When an O atom (bonded to 1 In, 1 Ga and 1 Zn; 3.52 Å from the defect) at interstitial H (charge +1; as a hydroxyl; nearest metals Zn at 2.5 Å, Zn at 2.5 Å, In at 2.8 Å, Zn at 3.4 Å and In at 3.5 Å) in InGaZnO₄ in a low-density amorphous state at 5.53 g/cm³ is calculated with r²SCAN (remark: such values missed their lab check; a learned potential made the glass), the NQCC C_Q for ¹⁷O is 5.77 MHz and the quadrupolar asymmetry parameter η_Q is 0.40.